{"formula": "wurtzite Si₀.₅Ge₀.₅(101̄0) slab", "sg": "P6₃mc, hexagonal", "case": "10.3 Å film, hydrogen-capped", "xc": "GGA-PBE", "ionization potential (IP) [eV]": 4.44}
{"formula": "Bi₃GaO₆", "sg": "R3, rhombohedral", "xc": "WC", "conduction-band effective mass [m₀]": 1.16}